When a (101) thin film of TaCu5 (film thickness ca. 10 Å, Miller indices {301} referred to the underlying tetragonal lattice) is calculated with HSE, the work function φ is 4.37 eV. We ran HISS on the (101) surface of Sc2Cu2Bi in P4/mbm, No. 127 (10.0 Å thick film) and found that its work function φ is 3.29 eV.